DFT results

Crystal & System & Method & Remark & Result \\
\hline
gas-phase ligand-exchange reaction RuCl2(CO)3 + Si2H6 → RuHCl(CO)3 + SiH3SiH2Cl & - & transition-state theory with Eckart tunneling on PW6B95-D3(BJ)//ωB97X-D3(BJ) & not checked against measurements; overstated, as the saddle lies below the reactants & log10 of the rate constant in cm³ molecule⁻¹ s⁻¹ (100 °C, high-pressure limit) -9.5; log10 of the rate constant in cm³ molecule⁻¹ s⁻¹ (200 °C, high-pressure limit) -9.9; log10 of the rate constant in cm³ molecule⁻¹ s⁻¹ (300 °C, high-pressure limit) -10.7; log10 of the rate constant in cm³ molecule⁻¹ s⁻¹ (400 °C, high-pressure limit) -11.3 \\
gas-phase reaction MoH2Cp2 + Si(O)(OSiH3)2 → MoH(OSiH(OSiH3)2)Cp2 & second reactant: a molecular model of a silanone, which is an Si=O; surface modeled: silica & transition-state theory with Eckart tunneling on r2SCAN-D4//ωB97X-D3(BJ) & not checked against measurements; overstated, as the saddle lies below the reactants & log10 of the rate constant in cm³ molecule⁻¹ s⁻¹ (100 °C, high-pressure limit) -11.4; log10 of the rate constant in cm³ molecule⁻¹ s⁻¹ (200 °C, high-pressure limit) -12.4; log10 of the rate constant in cm³ molecule⁻¹ s⁻¹ (300 °C, high-pressure limit) -13.0; log10 of the rate constant in cm³ molecule⁻¹ s⁻¹ (400 °C, high-pressure limit) -13.4 \\
the gas-phase abstraction Al(CH3)3 + OH → Al(CH2)(CH3)2 + H2O & - & transition-state theory with Eckart tunneling on PBE0-D3(BJ)//ωB97X-D3(BJ) & in ωB97M-V at 300 °C it's limited by collisions, so only an upper bound; overstated, as the saddle lies below the reactants; the pair may be trapped as a complex & log10 of the rate constant in cm³ molecule⁻¹ s⁻¹ (100 °C, high-pressure limit) -9.2; log10 of the rate constant in cm³ molecule⁻¹ s⁻¹ (200 °C, high-pressure limit) -9.2; log10 of the rate constant in cm³ molecule⁻¹ s⁻¹ (300 °C, high-pressure limit) -9.1; log10 of the rate constant in cm³ molecule⁻¹ s⁻¹ (400 °C, high-pressure limit) -9.1 \\
the gas-phase abstraction Ru(dmbd)(CO)3 + NH2 → Ru(CH3C(CH2)C(CH2)CH2)(CO)3 + NH3 & dmbd: 2,3-dimethylbutadiene & transition-state theory with Eckart tunneling on PBE0-D3(BJ)//ωB97X-D3(BJ) & not checked against measurements & log10 of the rate constant in cm³ molecule⁻¹ s⁻¹ (100 °C, high-pressure limit) -14.7; log10 of the rate constant in cm³ molecule⁻¹ s⁻¹ (200 °C, high-pressure limit) -14.5; log10 of the rate constant in cm³ molecule⁻¹ s⁻¹ (300 °C, high-pressure limit) -14.3; log10 of the rate constant in cm³ molecule⁻¹ s⁻¹ (400 °C, high-pressure limit) -14.1 \\
gas-phase reaction SiHCl$_3$ + H$_2$O$_2$ → SiHCl$_2$OOH + HCl & - & transition-state theory with Eckart tunneling on PBE0-D3(BJ)//ωB97X-D3(BJ) & the same calculation in ωB97M-V missed its lab check on rates & log10 of the rate constant in cm³ molecule⁻¹ s⁻¹ (100 °C, high-pressure limit) -25.1; log10 of the rate constant in cm³ molecule⁻¹ s⁻¹ (200 °C, high-pressure limit) -22.8; log10 of the rate constant in cm³ molecule⁻¹ s⁻¹ (300 °C, high-pressure limit) -21.2; log10 of the rate constant in cm³ molecule⁻¹ s⁻¹ (400 °C, high-pressure limit) -20.1 \\
gas-phase insertion pathway from SiH(CH$_3$)$_3$ + SiH$_2$ to CH$_3$SiH$_2$SiH(CH$_3$)CH$_3$ & - & transition-state theory with Eckart tunneling on ωB97M-V//ωB97X-D3(BJ) & this method missed its lab check on rates; may be far slower at low pressure & log10 of the rate constant in cm³ molecule⁻¹ s⁻¹ (100 °C, high-pressure limit) -20.7; log10 of the rate constant in cm³ molecule⁻¹ s⁻¹ (200 °C, high-pressure limit) -19.3; log10 of the rate constant in cm³ molecule⁻¹ s⁻¹ (300 °C, high-pressure limit) -18.3; log10 of the rate constant in cm³ molecule⁻¹ s⁻¹ (400 °C, high-pressure limit) -17.6 \\
vapor-phase conversion of Al(C$_2$H$_5$)$_3$ and OH into Al(CH$_3$CH)(C$_2$H$_5$)$_2$ and H$_2$O by an abstraction mechanism & - & transition-state theory with Eckart tunneling on PW6B95-D3(BJ)//ωB97X-D3(BJ) & in ωB97M-V at 300 °C it's limited by collisions, so only an upper bound; overstated, as the saddle lies below the reactants; the pair may be trapped as a complex & log10 of the rate constant in cm³ molecule⁻¹ s⁻¹ (100 °C, high-pressure limit) -9.2; log10 of the rate constant in cm³ molecule⁻¹ s⁻¹ (200 °C, high-pressure limit) -9.2; log10 of the rate constant in cm³ molecule⁻¹ s⁻¹ (300 °C, high-pressure limit) -9.1; log10 of the rate constant in cm³ molecule⁻¹ s⁻¹ (400 °C, high-pressure limit) -9.1 \\
gas-phase reaction WF6 + Si(OH)(OSiH3)3 → W(OSi(OSiH3)3)F5 + HF & second reactant: a molecular model of a lone silanol; surface modeled: silica & transition-state theory with Eckart tunneling on PW6B95-D3(BJ)//ωB97X-D3(BJ) & not checked against measurements & log10 of the rate constant in cm³ molecule⁻¹ s⁻¹ (100 °C, high-pressure limit) -22.9; log10 of the rate constant in cm³ molecule⁻¹ s⁻¹ (200 °C, high-pressure limit) -21.6; log10 of the rate constant in cm³ molecule⁻¹ s⁻¹ (300 °C, high-pressure limit) -20.7; log10 of the rate constant in cm³ molecule⁻¹ s⁻¹ (400 °C, high-pressure limit) -20.0 \\
the gas-phase ligand exchange WOF4 + SiH2Cl2 → WOClF3 + SiH2ClF & - & transition-state theory with Eckart tunneling on PBE0-D3(BJ)//ωB97X-D3(BJ) & not checked against measurements; part of the path wasn't followed, so the barrier may be higher & log10 of the rate constant in cm³ molecule⁻¹ s⁻¹ (100 °C, high-pressure limit) -22.4; log10 of the rate constant in cm³ molecule⁻¹ s⁻¹ (200 °C, high-pressure limit) -20.7; log10 of the rate constant in cm³ molecule⁻¹ s⁻¹ (300 °C, high-pressure limit) -19.6; log10 of the rate constant in cm³ molecule⁻¹ s⁻¹ (400 °C, high-pressure limit) -18.8 \\
gas-phase reaction HfCl4 + Si(NH2)(OSiH3)3 → Hf(NH2)Cl3 + SiCl(OSiH3)3 & second reactant: a molecular model of an amino group on oxide; surface modeled: silicon oxynitride & transition-state theory with Eckart tunneling on PW6B95-D3(BJ)//ωB97X-D3(BJ) & not checked against measurements; the pair has a much lower bound form, so the molecule may stay on the site instead; another of the model's groups binds in the highest saddle, which may lie too low; overstated, as the saddle lies below the reactants & log10 of the rate constant in cm³ molecule⁻¹ s⁻¹ (100 °C, high-pressure limit) -17.3; log10 of the rate constant in cm³ molecule⁻¹ s⁻¹ (200 °C, high-pressure limit) -17.4; log10 of the rate constant in cm³ molecule⁻¹ s⁻¹ (300 °C, high-pressure limit) -17.4; log10 of the rate constant in cm³ molecule⁻¹ s⁻¹ (400 °C, high-pressure limit) -17.4 \\
the gas-phase protolysis SiH3N(CH3)2 + HI → SiH3I + HN(CH3)2 & - & transition-state theory with Eckart tunneling on CCSD(T)//ωB97X-D3(BJ) & the same calculation in ωB97M-V missed its lab check on rates; overstated, as the saddle lies below the reactants; its basis overbinds saddles with such heavy atoms, so the barrier is probably too low & log10 of the rate constant in cm³ molecule⁻¹ s⁻¹ (100 °C, high-pressure limit) -11.9; log10 of the rate constant in cm³ molecule⁻¹ s⁻¹ (200 °C, high-pressure limit) -12.3; log10 of the rate constant in cm³ molecule⁻¹ s⁻¹ (300 °C, high-pressure limit) -12.6; log10 of the rate constant in cm³ molecule⁻¹ s⁻¹ (400 °C, high-pressure limit) -12.8 \\
the gas-phase silylation TiCpCl3 + SiH4 → Ti(SiH3)CpCl2 + HCl & - & transition-state theory with Eckart tunneling on r2SCAN-D4//ωB97X-D3(BJ) & not checked against measurements & log10 of the rate constant in cm³ molecule⁻¹ s⁻¹ (100 °C, high-pressure limit) -40.2; log10 of the rate constant in cm³ molecule⁻¹ s⁻¹ (200 °C, high-pressure limit) -34.6; log10 of the rate constant in cm³ molecule⁻¹ s⁻¹ (300 °C, high-pressure limit) -30.9; log10 of the rate constant in cm³ molecule⁻¹ s⁻¹ (400 °C, high-pressure limit) -28.3 \\
exchange reaction SiH$_3$N(CH$_3$)$_2$(g) + SiCl$_4$(g) → SiH$_2$ClN(CH$_3$)$_2$(g) + SiHCl$_3$(g) & - & transition-state theory with Eckart tunneling on ωB97M-V//ωB97X-D3(BJ) & not checked against measurements & log10 of the rate constant in cm³ molecule⁻¹ s⁻¹ (100 °C, high-pressure limit) -35.2; log10 of the rate constant in cm³ molecule⁻¹ s⁻¹ (200 °C, high-pressure limit) -31.0; log10 of the rate constant in cm³ molecule⁻¹ s⁻¹ (300 °C, high-pressure limit) -28.2; log10 of the rate constant in cm³ molecule⁻¹ s⁻¹ (400 °C, high-pressure limit) -26.3 \\
abstraction Nb(CH$_3$O)$_5$(g) + H(g) → Nb(CH$_3$O)$_4$(HCHO)(g) + H$_2$(g) & - & transition-state theory with Eckart tunneling on r2SCAN-D4//ωB97X-D3(BJ) & not checked against measurements & log10 of the rate constant in cm³ molecule⁻¹ s⁻¹ (100 °C, high-pressure limit) -10.2; log10 of the rate constant in cm³ molecule⁻¹ s⁻¹ (200 °C, high-pressure limit) -10.3; log10 of the rate constant in cm³ molecule⁻¹ s⁻¹ (300 °C, high-pressure limit) -10.4; log10 of the rate constant in cm³ molecule⁻¹ s⁻¹ (400 °C, high-pressure limit) -10.4 \\
vapor-phase conversion of WO$_2$Cl$_2$ and SiH$_3$ into WO$_2$Cl and SiH$_3$Cl by an abstraction mechanism & - & transition-state theory with Eckart tunneling on CCSD(T)//ωB97X-D3(BJ) & not checked against measurements; overstated, as the saddle lies below the reactants; strong spin-orbit coupling is left out; its basis overbinds saddles with such heavy atoms, so the barrier is probably too low & log10 of the rate constant in cm³ molecule⁻¹ s⁻¹ (100 °C, high-pressure limit) -13.3; log10 of the rate constant in cm³ molecule⁻¹ s⁻¹ (200 °C, high-pressure limit) -13.3; log10 of the rate constant in cm³ molecule⁻¹ s⁻¹ (300 °C, high-pressure limit) -13.3; log10 of the rate constant in cm³ molecule⁻¹ s⁻¹ (400 °C, high-pressure limit) -13.3 \\
the gas-phase oxygen transfer MoOCl3 + CO → MoCl3 + CO2 & - & transition-state theory with Eckart tunneling on r2SCAN-D4//ωB97X-D3(BJ) & the same calculation in ωB97M-V missed its lab check on rates; needs a change of spin, so may be far slower & log10 of the rate constant in cm³ molecule⁻¹ s⁻¹ (100 °C, doublet path, high-pressure limit) -28.1; log10 of the rate constant in cm³ molecule⁻¹ s⁻¹ (200 °C, doublet path, high-pressure limit) -25.2; log10 of the rate constant in cm³ molecule⁻¹ s⁻¹ (300 °C, doublet path, high-pressure limit) -23.3; log10 of the rate constant in cm³ molecule⁻¹ s⁻¹ (400 °C, doublet path, high-pressure limit) -21.9 \\
homogeneous gas-phase silylation step NbF$_5$ + SiHCl$_3$ → Nb(SiCl$_3$)F$_4$ + HF & - & transition-state theory with Eckart tunneling on PBE0-D3(BJ)//ωB97X-D3(BJ) & not checked against measurements & log10 of the rate constant in cm³ molecule⁻¹ s⁻¹ (100 °C, high-pressure limit) -36.9; log10 of the rate constant in cm³ molecule⁻¹ s⁻¹ (200 °C, high-pressure limit) -32.2; log10 of the rate constant in cm³ molecule⁻¹ s⁻¹ (300 °C, high-pressure limit) -29.1; log10 of the rate constant in cm³ molecule⁻¹ s⁻¹ (400 °C, high-pressure limit) -27.0 \\
gas-phase reaction SiF$_4$ + HI → SiF$_3$I + HF & - & transition-state theory with Eckart tunneling on r2SCAN-D4//ωB97X-D3(BJ) & the same calculation in ωB97M-V missed its lab check on rates & log10 of the rate constant in cm³ molecule⁻¹ s⁻¹ (100 °C, high-pressure limit) -35.2; log10 of the rate constant in cm³ molecule⁻¹ s⁻¹ (200 °C, high-pressure limit) -30.3; log10 of the rate constant in cm³ molecule⁻¹ s⁻¹ (300 °C, high-pressure limit) -27.1; log10 of the rate constant in cm³ molecule⁻¹ s⁻¹ (400 °C, high-pressure limit) -24.9 \\
formation of OsO$_3$(OH)$_2$ from OsO$_4$ and H$_2$O via gas-phase addition & - & transition-state theory with Eckart tunneling on r2SCAN-D4//ωB97X-D3(BJ) & not checked against measurements; may be far slower at low pressure & log10 of the rate constant in cm³ molecule⁻¹ s⁻¹ (100 °C, high-pressure limit) -26.2; log10 of the rate constant in cm³ molecule⁻¹ s⁻¹ (200 °C, high-pressure limit) -23.4; log10 of the rate constant in cm³ molecule⁻¹ s⁻¹ (300 °C, high-pressure limit) -21.5; log10 of the rate constant in cm³ molecule⁻¹ s⁻¹ (400 °C, high-pressure limit) -20.1 \\
the gas-phase reaction SiCl3(CH2CH2CH3) + Si(NH2)(OSiH3)3 → Si(OSiH3)3(NHSiCl2(CH2CH2CH3)) + HCl & second reactant: a molecular model of an amino group on oxide; surface modeled: silicon oxynitride & transition-state theory with Eckart tunneling on ωB97M-V//ωB97X-D3(BJ) & not checked against measurements & log10 of the rate constant in cm³ molecule⁻¹ s⁻¹ (100 °C, high-pressure limit) -24.8; log10 of the rate constant in cm³ molecule⁻¹ s⁻¹ (200 °C, high-pressure limit) -23.5; log10 of the rate constant in cm³ molecule⁻¹ s⁻¹ (300 °C, high-pressure limit) -22.6; log10 of the rate constant in cm³ molecule⁻¹ s⁻¹ (400 °C, high-pressure limit) -21.9 \\
gas-phase reaction MoOCl4 + SiF(OSiH3)3 → MoOCl3F + SiCl(OSiH3)3 & second reactant: a molecular model of a fluoride; surface modeled: silica & transition-state theory with Eckart tunneling on ωB97M-V//ωB97X-D3(BJ) & not checked against measurements & log10 of the rate constant in cm³ molecule⁻¹ s⁻¹ (100 °C, high-pressure limit) -27.7; log10 of the rate constant in cm³ molecule⁻¹ s⁻¹ (200 °C, high-pressure limit) -25.2; log10 of the rate constant in cm³ molecule⁻¹ s⁻¹ (300 °C, high-pressure limit) -23.6; log10 of the rate constant in cm³ molecule⁻¹ s⁻¹ (400 °C, high-pressure limit) -22.4 \\
the gas-phase protolysis RhCl(CO)2 + N2H4 → Rh(NH2NH)(CO)2 + HCl & - & transition-state theory with Eckart tunneling on CCSD(T)//ωB97X-D3(BJ) & the same calculation in ωB97M-V missed its lab check on rates; overstated, as the saddle lies below the reactants; the pair may be trapped as a complex; its basis overbinds saddles with such heavy atoms, so the barrier is probably too low & log10 of the rate constant in cm³ molecule⁻¹ s⁻¹ (100 °C, high-pressure limit) -9.4; log10 of the rate constant in cm³ molecule⁻¹ s⁻¹ (200 °C, high-pressure limit) -10.0; log10 of the rate constant in cm³ molecule⁻¹ s⁻¹ (300 °C, high-pressure limit) -10.9; log10 of the rate constant in cm³ molecule⁻¹ s⁻¹ (400 °C, high-pressure limit) -11.6 \\
gas-phase reaction HCl + SiF(OSiH3)3 → HF + SiCl(OSiH3)3 & second reactant: a molecular model of a fluoride; surface modeled: silica & transition-state theory with Eckart tunneling on r2SCAN-D4//ωB97X-D3(BJ) & not checked against measurements & log10 of the rate constant in cm³ molecule⁻¹ s⁻¹ (100 °C, high-pressure limit) -35.5; log10 of the rate constant in cm³ molecule⁻¹ s⁻¹ (200 °C, high-pressure limit) -30.8; log10 of the rate constant in cm³ molecule⁻¹ s⁻¹ (300 °C, high-pressure limit) -27.8; log10 of the rate constant in cm³ molecule⁻¹ s⁻¹ (400 °C, high-pressure limit) -25.6 \\
gas-phase reaction CH3C(O)OH + SiF(OSiH3)3 → HF + Si(OSiH3)3(OC(O)(CH3)) & second reactant: a molecular model of a fluoride; surface modeled: silica & transition-state theory with Eckart tunneling on ωB97M-V//ωB97X-D3(BJ) & not checked against measurements & log10 of the rate constant in cm³ molecule⁻¹ s⁻¹ (100 °C, high-pressure limit) -23.1; log10 of the rate constant in cm³ molecule⁻¹ s⁻¹ (200 °C, high-pressure limit) -21.6; log10 of the rate constant in cm³ molecule⁻¹ s⁻¹ (300 °C, high-pressure limit) -20.6; log10 of the rate constant in cm³ molecule⁻¹ s⁻¹ (400 °C, high-pressure limit) -19.8 \\